According to r²SCAN, trigonal C10 Ga3 In1 Sn1 Ta14 [P3m1] has a calculated band gap of 0.0 eV.
According to DD-RSH-CAM, MgSO4 [R-3c] has a calculated band gap of 10.7 eV.